Compound  Case  Functional  Remark  Result
bare W(110)  reaction C2H5S* + H2O → EtSH + OH* at a full inhibitor layer of ethanethiol (bound by EtSH → C2H5S* + ½ H2; 6.1 per nm²), 1.48 nm² cell, gas at 10 Pa  transition-state theory on r²SCAN+rVV10  this method missed its lab check on layers' densities and losses  Arrhenius activation energy of the reaction from the adsorbed state (250 °C) 0.27 eV; log10 of the prefactor of the reaction from the adsorbed state in s⁻¹ (250 °C) 8.2; log10 of the rate constant of the reaction from the adsorbed state in s⁻¹ (250 °C) 5.6; log10 of the reverse rate constant in s⁻¹ (250 °C) 11.8; Arrhenius activation energy of desorption of the gaseous product (250 °C) 1.29 eV; log10 of the prefactor of desorption of the gaseous product in s⁻¹ (250 °C) 18.4
O-terminated TiN(111) with 1 ML O on the sites of the next N layer and H on 1/3 of the O atoms  reaction O-H* + Zr(NMe2)4 → O-Zr(NMe2)3* + HNMe2 (with further changes of bonds; Zr(NMe2)4 = tetrakis(dimethylamido)zirconium), supercell area of 0.93 nm²  RPBE//r²SCAN+rVV10  not checked against measurements; other bonds change too; the gaseous product is hardly bound there  reaction energy (from the separated reactants to the adsorbed products) 0.02 eV